Relaxed structures from a DFT study of an Al vacancy near the interface of Al2O3 on Al0.25Ga0.75N(0001)

They can include metastable forms and reference structures, such as a clean host or a free molecule. Learned potentials proposed many of the starting structures, and made any amorphous part.

A periodic cell (Al70Ga56H4N75O79, net moment 1 μB), relaxed in r2SCAN:
284
Lattice="11.4785 0 0 -0.4415 11.47 0 -0.3357 -0.4538 23.5157" pbc="T T T"
N 3.492 0.888 0.012
N 5.577 3.18 0.031
N 8.721 2.402 0.143
N 2.53 4.002 0.117
N 10.946 4.8 0.104
N 7.841 5.499 0.061
N 0.8 10.093 0.057
N 0.355 1.686 0.189
N 4.712 6.293 0.198
N 6.921 8.595 0.183
N 6.535 0.165 0.305
N 1.737 7.087 0.266
N 10.04 7.848 0.319
N 3.951 9.33 0.251
N 9.114 10.923 0.323
Al 5.176 1.46 0.716
Ga 2.182 2.181 0.712
Ga 10.473 3.012 0.735
Ga 7.346 3.724 0.677
Ga 2.566 10.623 0.748
Ga 4.324 4.468 0.756
Ga 1.218 5.261 0.786
Ga 9.568 6.006 0.799
Ga 6.538 6.766 0.777
Al 3.487 7.576 0.838
Ga 0.354 8.354 0.842
Ga 10.955 11.342 0.796
Al 8.28 0.721 0.866
Ga 8.666 9.093 0.892
Al 5.666 9.839 0.856
N 8.234 0.684 2.744
N 5.173 1.396 2.661
N 2.152 2.172 2.692
N 10.511 2.975 2.695
N 7.391 3.733 2.676
N 4.317 4.495 2.715
N 1.237 5.313 2.738
N 6.52 6.802 2.733
N 3.395 7.561 2.727
N 5.659 9.895 2.743
N 2.551 10.667 2.707
N 10.946 11.375 2.743
N 9.605 6.022 2.753
N 0.39 8.308 2.784
N 8.721 9.093 2.809
Al 6.5 0.185 3.333
Al 3.447 0.928 3.314
Ga 0.363 1.703 3.329
Ga 8.723 2.477 3.329
Ga 5.634 3.196 3.312
Ga 2.547 3.989 3.316
Ga 4.751 6.287 3.346
Ga 3.868 9.365 3.341
Ga 10.948 4.761 3.353
Ga 7.829 5.505 3.353
Al 1.68 7.049 3.367
Ga 10.066 7.812 3.377
Ga 6.95 8.582 3.402
Ga 0.81 10.114 3.38
Ga 9.155 10.895 3.376
N 6.522 0.178 5.236
N 3.414 0.885 5.225
N 0.315 1.73 5.313
N 8.771 2.475 5.283
N 5.64 3.215 5.274
N 2.544 3.993 5.265
N 10.929 4.723 5.308
N 7.811 5.544 5.31
N 4.796 6.318 5.305
N 1.664 7.039 5.268
N 10.034 7.846 5.331
N 3.84 9.386 5.295
N 0.83 10.127 5.324
N 9.165 10.845 5.327
N 6.99 8.563 5.354
Ga 11.389 -0.075 5.917
Ga 8.285 0.684 5.919
Ga 5.176 1.428 5.894
Ga 2.114 2.196 5.871
Al 10.493 2.975 5.882
Ga 7.412 3.733 5.914
Ga 4.318 4.511 5.881
Ga 1.22 5.257 5.938
Ga 9.606 6.032 5.917
Al 6.531 6.807 5.907
Ga 3.428 7.58 5.912
Ga 0.348 8.331 5.935
Al 8.734 9.093 5.93
Ga 5.633 9.867 5.911
Al 2.552 10.63 5.916
N 5.173 1.44 7.848
N 2.362 2.301 7.789
N 10.295 3.104 7.751
N 4.279 4.512 7.827
N 6.535 6.808 7.796
N 8.742 9.098 7.829
N 2.571 10.595 7.822
N 10.919 11.17 7.833
N 8.279 0.705 7.882
N 7.42 3.702 7.871
N 1.248 5.226 7.919
N 9.613 6.03 7.862
N 3.432 7.619 7.868
N 0.352 8.303 7.887
N 5.583 9.87 7.861
Ga 5.615 3.236 8.446
Ga 4.767 6.309 8.421
Ga 6.958 8.613 8.448
Ga 6.502 0.181 8.509
Ga 3.423 0.878 8.537
Al 8.704 2.435 8.497
Al 2.587 4.028 8.506
Ga 10.913 4.751 8.534
Ga 7.84 5.523 8.472
Ga 1.681 7.049 8.517
Ga 10.055 7.805 8.515
Al 3.86 9.367 8.476
Ga 9.158 10.89 8.541
Ga 0.84 10.069 8.576
N 4.761 6.271 10.34
N 8.764 2.455 10.367
N 5.599 3.268 10.382
N 2.643 3.971 10.399
N 7.809 5.533 10.422
N 6.93 8.69 10.381
N 3.851 9.406 10.372
N 6.456 0.197 10.467
N 3.372 0.88 10.486
N 10.87 4.689 10.488
N 1.687 7.016 10.489
N 10.058 7.755 10.461
N 0.85 10.032 10.521
N 9.202 10.874 10.467
N 0.284 1.647 10.756
Ga 7.403 3.714 10.932
Ga 1.225 5.186 10.915
Ga 5.124 1.51 11.041
Al 4.375 4.554 11
Ga 6.497 6.858 10.968
Ga 3.488 7.59 10.984
Ga 8.741 9.1 11.013
Al 5.589 9.901 11.001
Ga 8.274 0.673 11.092
Ga 2.052 2.201 11.06
Al 10.46 2.906 11.064
Al 2.549 10.592 11.127
Ga -0.062 -0.174 11.216
Ga 9.537 6.003 11.188
Ga 0.335 8.251 11.162
H 8.266 0.665 12.624
O 1.151 4.981 12.742
O 6.585 7.337 12.735
O 5.324 9.902 12.74
O 7.343 3.385 12.767
O 4.737 4.761 12.757
O 3.859 7.47 12.789
O 9.053 8.953 12.834
O 4.762 2.016 12.862
O 10.387 3.019 12.904
O 2.588 10.78 12.917
O 1.916 2.438 13.019
O 8.995 6.108 13.019
O -0.246 10.679 13.014
O 0.229 7.864 13.057
Al 5.704 3.393 13.639
Al 8.142 7.642 13.567
Al 0.535 3.52 13.663
Al 5.308 8.288 13.707
Al 8.765 2.873 13.777
Al 3.981 6.024 13.816
Al 0.835 6.368 13.799
Al 4.162 10.739 13.851
Al 3.348 2.158 14
Al 10.564 9.178 13.959
Al 1.139 11.138 14.192
O 8.7 1.289 14.63
O -0.37 5.402 14.641
O 2.401 6.163 14.675
O 5.564 0.393 14.829
Al 9.333 5.716 14.809
O 6.955 8.561 14.765
O 4.166 3.539 14.854
O 5.097 6.77 14.927
O 4.232 9.301 14.877
O 3.124 0.673 15.003
O 9.584 7.613 15.001
O 0.449 0.805 15.058
O 6.705 2.916 15.097
O 9.038 3.965 15.09
O 0.762 9.643 15.143
O 9.475 10.194 15.129
Al 10.175 0.446 15.26
Al 7.058 1.089 15.446
O 0.841 3.361 15.408
O 7.521 5.856 15.532
Al 8.001 9.546 15.85
Al 6.503 7.235 16.02
Al 7.507 4.144 16.2
Al -0.126 4.744 16.342
Al 4.524 0.751 16.364
Al 2.348 6.341 16.445
O 7.273 11.016 16.422
Al 0.554 1.932 16.557
Al 4.361 3.864 16.596
Al 4.023 9.026 16.567
O 10.316 1.277 16.788
O 9.737 5.706 16.847
O 2.512 8.091 16.757
Al 0.993 9.115 16.791
O 0.745 6.116 16.939
Al 9.637 7.484 16.923
O 6.155 1.347 17.049
O 7.978 8.178 16.997
O 3.818 2.268 17.133
O 5.937 4.428 17.24
O 5.306 7.945 17.23
O 3.279 5.113 17.304
O 10.809 8.778 17.312
O 3.958 10.659 17.307
O -0.214 3.41 17.56
O 8.489 3.703 17.688
Al 7.165 0.296 17.943
O 1.514 1.327 17.997
Al 9.615 2.386 17.958
O 1.577 9.813 18.372
Al 9.077 5.252 18.571
O 8.489 1.113 18.661
Al 3.263 2.235 18.81
O 9.725 7.135 18.89
Al 5.068 7.582 18.951
Al 10.273 9.201 18.99
Al 1.52 -0.081 19.105
Al 5.89 4.548 19.061
O 5.902 10.71 19.096
O 2.103 3.592 19.216
Al 2.927 5.22 19.248
O 8.68 10.025 19.212
Al 4.087 10.574 19.219
O -0.631 10.919 19.187
Al 0.277 3.363 19.339
O 4.649 5.921 19.319
O 3.748 8.735 19.275
O 1.697 6.566 19.378
O 3.4 0.53 19.475
O 10.561 2.059 19.49
O 4.784 3.193 19.528
O 10.641 4.845 19.512
Al 1.953 8.369 19.532
Al 9.848 0.389 19.565
O 7.525 5.133 19.581
Al -0.172 6.578 19.693
Al 7.107 9.602 19.721
O 6.5 8.008 19.806
O 0.129 8.434 19.959
O 1.581 -0.339 21.023
O 6.706 1.987 21.213
O 0.542 3.522 21.222
O 3.04 5.036 21.178
O 3.987 10.536 21.195
O 9.29 0.526 21.292
O 3.401 2.204 21.429
Al 5.22 2.849 21.411
O 5.79 4.673 21.419
O 2.052 8.594 21.352
Al 3.182 0.379 21.545
O 8.925 3.766 21.467
Al 7.585 5.048 21.512
O 10.825 6.293 21.461
O 7.227 9.676 21.494
O 8.017 6.843 21.606
O 4.823 7.559 21.596
O 10.016 9.198 21.611
Al 0.473 9.519 21.622
Al 2.234 3.553 21.75
Al 10.586 4.468 21.697
Al 8.327 2.036 21.759
Al 4.466 5.812 21.843
Al 6.623 7.991 21.752
Al 3.675 8.925 21.901
Al 9.628 7.46 22.006
Al 8.741 10.393 22.02
H 0.014 1.209 22.683
H 6.224 -0.311 22.795
H 1.367 6.66 22.761

A periodic cell (Al70Ga56H4N75O79, charge +2, net moment 1 μB), relaxed in r2SCAN:
284
Lattice="11.4785 0 0 -0.4415 11.47 0 -0.3357 -0.4538 23.5157" pbc="T T T"
N 3.494 0.89 0.009
N 5.577 3.182 0.046
N 8.712 2.406 0.139
N 2.532 4.011 0.108
N 10.943 4.81 0.092
N 7.836 5.501 0.07
N 0.801 10.095 0.066
N 0.352 1.687 0.192
N 4.71 6.296 0.2
N 6.916 8.597 0.191
N 6.53 0.168 0.314
N 1.736 7.09 0.267
N 10.036 7.851 0.325
N 3.949 9.334 0.253
N 9.108 10.926 0.338
Al 5.173 1.466 0.712
Ga 2.191 2.19 0.675
Ga 10.461 3.026 0.698
Ga 7.341 3.727 0.668
Ga 4.324 4.471 0.747
Ga 2.571 10.629 0.731
Ga 1.216 5.262 0.767
Ga 9.563 6.006 0.786
Ga 6.533 6.766 0.77
Al 3.487 7.579 0.831
Ga 0.351 8.349 0.825
Ga 10.952 11.338 0.777
Al 8.271 0.732 0.856
Ga 8.658 9.088 0.882
Al 5.663 9.842 0.851
N 5.164 1.4 2.671
N 2.162 2.183 2.664
N 10.498 2.993 2.666
N 7.393 3.731 2.686
N 4.317 4.498 2.719
N 1.236 5.315 2.735
N 6.516 6.8 2.738
N 3.395 7.567 2.729
N 2.554 10.674 2.713
N 8.223 0.696 2.751
N 9.601 6.022 2.753
N 0.386 8.303 2.783
N 8.712 9.085 2.814
N 5.656 9.899 2.75
N 10.938 11.371 2.759
Ga 0.369 1.741 3.219
Al 6.485 0.193 3.327
Al 3.439 0.941 3.303
Ga 8.729 2.49 3.323
Ga 5.635 3.201 3.305
Ga 2.549 3.996 3.298
Ga 10.947 4.767 3.335
Ga 7.826 5.505 3.342
Ga 4.747 6.286 3.338
Ga 3.868 9.366 3.332
Ga 0.826 10.095 3.323
Ga 9.118 10.887 3.312
Al 1.683 7.047 3.353
Ga 10.061 7.804 3.36
Ga 6.936 8.574 3.391
N 6.508 0.189 5.242
N 3.382 0.903 5.242
N 0.315 1.745 5.194
N 8.801 2.475 5.309
N 5.647 3.216 5.28
N 2.539 3.993 5.265
N 10.934 4.716 5.308
N 7.812 5.539 5.309
N 4.786 6.315 5.309
N 1.66 7.053 5.262
N 10.03 7.835 5.329
N 3.825 9.399 5.3
N 0.813 10.13 5.335
N 9.151 10.838 5.337
N 6.98 8.56 5.356
Ga 11.374 -0.052 5.527
Ga 2.077 2.215 5.839
Al 10.534 2.968 5.849
Ga 8.266 0.697 5.895
Ga 5.153 1.442 5.888
Ga 7.422 3.73 5.91
Ga 4.315 4.506 5.876
Ga 1.222 5.27 5.92
Ga 9.604 6.014 5.907
Al 6.525 6.794 5.896
Ga 3.428 7.584 5.903
Ga 0.333 8.318 5.914
Al 8.725 9.065 5.906
Ga 5.627 9.87 5.895
Al 2.541 10.643 5.904
N 5.056 1.454 7.846
N 1.766 2.286 7.843
N 10.764 2.83 7.791
N 4.238 4.455 7.824
N 6.53 6.767 7.79
N 8.75 9.058 7.811
N 2.529 10.618 7.822
N 8.275 0.698 7.867
N 7.507 3.646 7.87
N 1.258 5.262 7.899
N 9.639 5.965 7.857
N 3.435 7.632 7.864
N 0.328 8.312 7.876
N 5.59 9.882 7.85
N 0.366 1.837 8.037
Ga 5.636 3.226 8.441
Ga 4.744 6.27 8.416
Ga 6.915 8.562 8.446
Ga 6.415 0.213 8.511
Ga 3.261 0.947 8.54
Al 8.844 2.395 8.488
Al 2.514 3.993 8.495
Ga 10.969 4.713 8.534
Ga 7.855 5.489 8.478
Ga 1.703 7.028 8.523
Ga 10.053 7.745 8.537
Al 3.889 9.372 8.475
Ga 8.866 10.768 8.609
Ga 1.033 9.851 8.691
N 4.76 6.266 10.329
N 8.809 2.442 10.351
N 5.612 3.265 10.365
N 2.64 3.953 10.383
N 7.816 5.52 10.419
N 6.935 8.688 10.368
N 3.849 9.417 10.361
N 9.225 10.848 10.435
N 6.455 0.209 10.455
N 3.342 0.899 10.476
N 10.884 4.664 10.48
N 1.691 7.021 10.483
N 10.064 7.728 10.466
N 0.853 10.017 10.543
N 0.287 1.634 10.811
Ga 7.42 3.693 10.919
Ga 1.238 5.18 10.923
Ga 5.106 1.522 11.039
Al 4.376 4.544 10.993
Ga 6.498 6.839 10.978
Ga 3.497 7.59 10.991
Ga 8.748 9.061 11.038
Al 5.595 9.906 11.008
Ga 8.278 0.686 11.091
Ga 2.027 2.209 11.131
Al 10.487 2.889 11.118
Al 2.567 10.61 11.147
Ga 9.542 5.969 11.207
Ga 0.327 8.216 11.209
Ga -0.05 -0.15 11.255
H 8.337 0.568 12.612
O 7.352 3.347 12.743
O 4.755 4.761 12.742
O 1.166 5 12.737
O 6.601 7.353 12.725
O 5.322 9.916 12.736
O 4.75 2.018 12.85
O 3.876 7.473 12.782
O 9.067 8.943 12.838
O 10.376 3.05 12.931
O 2.59 10.781 12.916
O 9.005 6.096 13.022
O -0.235 10.653 13.012
O 1.92 2.479 13.056
O 0.241 7.853 13.071
Al 5.712 3.386 13.636
Al 8.153 7.632 13.587
Al 0.52 3.566 13.704
Al 5.321 8.3 13.716
Al 8.755 2.881 13.804
Al 4.005 6.023 13.814
Al 0.857 6.366 13.823
Al 4.161 10.757 13.867
Al 3.349 2.168 14.023
Al 10.575 9.168 13.998
Al 1.141 11.135 14.209
O 8.704 1.275 14.607
O -0.35 5.357 14.624
O 2.428 6.16 14.674
O 5.575 0.411 14.827
Al 9.353 5.708 14.825
O 6.969 8.568 14.763
O 4.192 3.545 14.852
O 5.117 6.779 14.918
O 4.245 9.311 14.877
O 3.138 0.657 14.994
O 9.616 7.607 14.995
O 0.454 0.799 15.066
O 6.737 2.922 15.079
O 9.048 3.964 15.112
O 0.757 9.629 15.141
O 9.477 10.195 15.133
Al 10.177 0.449 15.268
Al 7.071 1.092 15.45
O 0.867 3.362 15.436
O 7.537 5.866 15.52
Al 8.002 9.556 15.862
Al 6.517 7.239 16.025
Al 7.513 4.153 16.206
Al 4.539 0.758 16.371
Al -0.108 4.748 16.358
Al 2.368 6.354 16.445
O 7.279 11.028 16.43
Al 0.557 1.937 16.569
Al 4.363 3.871 16.599
Al 4.038 9.037 16.571
O 10.313 1.299 16.784
O 9.753 5.707 16.842
O 2.529 8.102 16.754
Al 1 9.107 16.795
O 0.748 6.156 16.892
Al 9.652 7.485 16.931
O 6.166 1.366 17.047
O 7.991 8.176 16.991
O 3.817 2.271 17.123
O 5.941 4.44 17.229
O 5.317 7.95 17.23
O 3.276 5.114 17.308
O 10.812 8.786 17.314
O 3.969 10.669 17.31
O -0.208 3.423 17.578
O 8.489 3.716 17.698
Al 7.166 0.312 17.953
O 1.524 1.337 18.005
Al 9.615 2.397 17.968
O 1.581 9.814 18.373
Al 9.079 5.26 18.578
O 8.492 1.122 18.671
Al 3.251 2.235 18.797
O 9.729 7.129 18.887
Al 5.074 7.588 18.952
Al 10.279 9.219 18.986
Al 1.524 -0.079 19.107
Al 5.89 4.557 19.051
O 5.906 10.722 19.102
O 2.105 3.596 19.231
Al 2.927 5.227 19.249
O 8.685 10.03 19.229
Al 4.093 10.579 19.223
O -0.627 10.931 19.184
O 4.651 5.927 19.32
O 3.752 8.739 19.281
Al 0.28 3.363 19.351
O 1.689 6.572 19.366
O 3.403 0.534 19.481
O 10.562 2.064 19.498
O 4.783 3.2 19.518
O 10.637 4.847 19.537
Al 1.955 8.373 19.532
Al 9.852 0.396 19.573
O 7.52 5.144 19.583
Al -0.172 6.588 19.704
Al 7.107 9.614 19.729
O 6.502 8.018 19.812
O 0.125 8.445 19.965
O 1.583 -0.337 21.027
O 6.696 1.979 21.215
O 0.54 3.52 21.231
O 3.035 5.052 21.177
O 3.993 10.539 21.2
O 9.293 0.532 21.302
O 3.408 2.211 21.435
Al 5.215 2.853 21.387
O 5.786 4.671 21.426
O 2.05 8.592 21.357
Al 3.188 0.384 21.53
O 8.916 3.77 21.469
Al 7.579 5.051 21.503
O 10.829 6.308 21.471
O 7.224 9.682 21.506
O 8.015 6.845 21.615
O 4.825 7.562 21.605
O 10.018 9.206 21.632
Al 0.472 9.521 21.615
Al 8.319 2.039 21.747
Al 2.237 3.561 21.732
Al 10.581 4.478 21.672
Al 6.621 7.995 21.748
Al 4.466 5.816 21.839
Al 3.676 8.927 21.894
Al 9.625 7.467 22.006
Al 8.738 10.399 22.023
H 0.008 1.201 22.684
H 6.216 -0.307 22.803
H 1.372 6.665 22.761

A periodic cell (Al70Ga56H4N75O79, charge +1, net moment 2 μB), relaxed in r2SCAN:
284
Lattice="11.4785 0 0 -0.4415 11.47 0 -0.3357 -0.4538 23.5157" pbc="T T T"
N 3.49 0.889 0.013
N 5.576 3.18 0.032
N 8.719 2.402 0.145
N 2.529 4.002 0.118
N 10.944 4.8 0.108
N 7.838 5.499 0.062
N 0.799 10.093 0.059
N 0.353 1.686 0.192
N 4.71 6.293 0.2
N 6.919 8.595 0.184
N 6.533 0.165 0.306
N 1.734 7.086 0.268
N 10.038 7.848 0.323
N 3.948 9.33 0.252
N 9.113 10.924 0.328
Al 5.175 1.461 0.714
Ga 2.18 2.182 0.709
Ga 10.471 3.011 0.734
Ga 7.344 3.724 0.673
Ga 2.565 10.623 0.746
Ga 4.323 4.467 0.754
Ga 1.218 5.261 0.784
Ga 9.565 6.006 0.797
Ga 6.536 6.767 0.775
Al 3.485 7.576 0.837
Ga 0.352 8.353 0.841
Ga 10.954 11.342 0.794
Al 8.278 0.722 0.865
Ga 8.663 9.094 0.892
Al 5.664 9.839 0.853
N 8.231 0.686 2.745
N 5.17 1.397 2.662
N 2.15 2.173 2.694
N 10.509 2.975 2.698
N 7.388 3.734 2.677
N 4.315 4.496 2.717
N 1.235 5.314 2.739
N 6.518 6.803 2.734
N 3.393 7.563 2.728
N 5.656 9.896 2.743
N 2.55 10.668 2.709
N 10.944 11.376 2.746
N 9.602 6.023 2.754
N 0.388 8.308 2.785
N 8.719 9.094 2.811
Al 6.497 0.186 3.329
Al 3.445 0.929 3.31
Ga 0.362 1.704 3.321
Ga 8.719 2.479 3.321
Ga 5.632 3.197 3.305
Ga 2.545 3.99 3.311
Ga 10.946 4.763 3.345
Ga 7.826 5.506 3.346
Ga 4.748 6.288 3.341
Ga 3.866 9.366 3.336
Al 1.679 7.05 3.363
Ga 10.064 7.813 3.37
Ga 6.947 8.583 3.396
Ga 0.809 10.114 3.373
Ga 9.151 10.895 3.368
N 6.519 0.18 5.236
N 3.411 0.887 5.228
N 0.312 1.73 5.316
N 8.766 2.477 5.283
N 5.636 3.216 5.273
N 2.542 3.995 5.266
N 10.927 4.727 5.307
N 7.809 5.547 5.308
N 4.794 6.32 5.304
N 1.662 7.041 5.268
N 10.032 7.848 5.33
N 3.837 9.389 5.295
N 0.829 10.128 5.324
N 9.161 10.846 5.325
N 6.987 8.566 5.353
Ga 11.385 -0.079 5.896
Ga 8.281 0.685 5.908
Ga 5.174 1.43 5.885
Ga 2.113 2.199 5.865
Al 10.489 2.979 5.858
Ga 7.407 3.737 5.901
Ga 4.316 4.515 5.872
Ga 1.219 5.26 5.928
Ga 9.602 6.035 5.904
Al 6.529 6.81 5.899
Ga 3.428 7.583 5.904
Ga 0.345 8.332 5.924
Al 8.73 9.093 5.919
Ga 5.631 9.869 5.904
Al 2.55 10.631 5.91
N 10.29 3.113 7.742
N 5.168 1.444 7.846
N 2.348 2.304 7.793
N 4.279 4.516 7.823
N 6.535 6.811 7.792
N 8.742 9.097 7.825
N 2.567 10.599 7.824
N 10.912 11.161 7.823
N 8.277 0.705 7.882
N 7.42 3.707 7.866
N 1.247 5.231 7.92
N 9.61 6.03 7.857
N 3.432 7.624 7.865
N 0.348 8.307 7.883
N 5.582 9.874 7.859
Ga 5.612 3.239 8.437
Ga 4.766 6.315 8.414
Ga 6.953 8.615 8.442
Ga 6.497 0.181 8.504
Ga 3.422 0.882 8.529
Al 8.687 2.437 8.485
Al 2.59 4.035 8.495
Ga 10.916 4.77 8.524
Ga 7.836 5.528 8.465
Ga 1.686 7.056 8.508
Ga 10.054 7.806 8.51
Al 3.861 9.371 8.471
Ga 9.144 10.881 8.532
Ga 0.845 10.062 8.569
N 4.764 6.278 10.334
N 8.771 2.458 10.357
N 5.596 3.269 10.375
N 2.646 3.979 10.395
N 7.81 5.537 10.417
N 6.93 8.696 10.377
N 3.85 9.415 10.37
N 6.459 0.202 10.466
N 3.365 0.884 10.487
N 10.875 4.696 10.483
N 1.693 7.025 10.48
N 10.06 7.759 10.458
N 0.847 10.038 10.523
N 9.207 10.879 10.467
N 0.288 1.653 10.939
Ga 7.392 3.723 10.926
Ga 1.232 5.203 10.91
Ga 5.131 1.512 11.042
Al 4.386 4.566 10.997
Ga 6.497 6.864 10.967
Ga 3.494 7.597 10.984
Ga 8.733 9.092 11.019
Al 5.589 9.905 11.002
Ga 8.271 0.678 11.093
Ga 2.139 2.24 11.118
Al 10.402 2.974 11.104
Al 2.552 10.592 11.134
Ga 9.53 6.018 11.19
Ga 0.337 8.239 11.166
Ga -0.528 11.206 11.273
H 8.291 0.677 12.624
O 1.169 4.997 12.729
O 6.595 7.34 12.73
O 5.33 9.909 12.739
O 7.332 3.366 12.751
O 4.74 4.761 12.754
O 3.873 7.478 12.784
O 9.064 8.943 12.835
O 4.728 2.022 12.852
O 10.378 3.015 12.913
O 2.584 10.778 12.921
O 1.888 2.455 13.022
O 9.005 6.098 13.019
O -0.249 10.665 13.04
O 0.236 7.857 13.056
Al 5.691 3.384 13.64
Al 8.149 7.632 13.573
Al 0.502 3.592 13.705
Al 5.323 8.293 13.711
Al 8.726 2.853 13.798
Al 3.996 6.033 13.81
Al 0.85 6.371 13.806
Al 4.164 10.738 13.853
Al 3.325 2.161 14.02
Al 10.565 9.147 13.996
Al 1.145 11.126 14.221
O 8.698 1.263 14.632
O -0.35 5.327 14.6
O 2.419 6.162 14.666
O 5.554 0.405 14.825
Al 9.347 5.698 14.816
O 6.971 8.557 14.764
O 4.172 3.531 14.856
O 5.11 6.772 14.923
O 4.246 9.303 14.879
O 3.111 0.669 15.007
O 9.629 7.595 14.993
O 0.449 0.79 15.07
O 6.726 2.907 15.077
O 9.042 3.95 15.088
O 0.759 9.62 15.146
O 9.475 10.181 15.143
Al 10.176 0.434 15.276
O 0.879 3.349 15.425
Al 7.056 1.075 15.453
O 7.533 5.851 15.52
Al 7.998 9.543 15.867
Al 6.516 7.228 16.023
Al 7.507 4.14 16.2
Al 4.523 0.753 16.373
Al -0.106 4.74 16.352
Al 2.367 6.352 16.436
O 7.262 11.009 16.431
Al 0.56 1.925 16.569
Al 4.354 3.863 16.603
Al 4.039 9.031 16.573
O 10.316 1.284 16.79
O 9.756 5.692 16.824
O 2.53 8.097 16.753
Al 0.999 9.098 16.799
O 0.741 6.16 16.867
Al 9.659 7.472 16.928
O 6.157 1.353 17.047
O 7.994 8.157 16.986
O 3.813 2.266 17.134
O 5.937 4.425 17.231
O 5.319 7.945 17.23
O 3.268 5.11 17.3
O 10.811 8.78 17.316
O 3.962 10.662 17.309
O -0.203 3.412 17.564
O 8.492 3.707 17.684
Al 7.159 0.302 17.954
O 1.518 1.322 18.003
Al 9.614 2.388 17.963
O 1.577 9.806 18.375
Al 9.08 5.251 18.572
O 8.489 1.115 18.662
Al 3.262 2.232 18.816
O 9.727 7.114 18.873
Al 5.071 7.581 18.952
Al 10.277 9.213 18.989
Al 1.524 -0.086 19.11
Al 5.89 4.548 19.06
O 5.901 10.713 19.103
O 2.103 3.591 19.219
O 8.679 10.024 19.207
Al 4.087 10.571 19.229
O -0.63 10.924 19.189
Al 0.279 3.362 19.348
Al 2.925 5.219 19.252
O 4.648 5.919 19.309
O 3.748 8.731 19.272
O 1.686 6.561 19.358
O 3.401 0.526 19.478
O 10.561 2.061 19.491
O 4.785 3.191 19.523
O 10.643 4.842 19.51
Al 1.951 8.364 19.534
Al 9.848 0.392 19.569
O 7.525 5.132 19.577
Al -0.178 6.576 19.702
Al 7.107 9.605 19.726
O 6.502 8.01 19.807
O 0.122 8.429 19.959
O 1.582 -0.345 21.025
O 6.705 1.986 21.212
O 0.541 3.522 21.227
O 3.037 5.041 21.176
O 3.985 10.531 21.198
O 9.289 0.526 21.294
O 3.4 2.205 21.427
Al 5.219 2.848 21.408
O 5.788 4.673 21.416
O 2.048 8.584 21.352
Al 3.182 0.378 21.547
O 8.924 3.766 21.468
Al 7.583 5.048 21.51
O 10.819 6.291 21.464
O 7.229 9.676 21.498
O 8.016 6.842 21.605
O 4.822 7.556 21.595
O 10.015 9.198 21.615
Al 0.471 9.516 21.625
Al 2.235 3.555 21.75
Al 10.584 4.466 21.703
Al 8.325 2.036 21.76
Al 4.465 5.811 21.846
Al 6.622 7.991 21.752
Al 3.671 8.92 21.902
Al 9.625 7.461 22.011
Al 8.741 10.394 22.024
H 0.012 1.21 22.685
H 6.222 -0.31 22.796
H 1.366 6.66 22.762
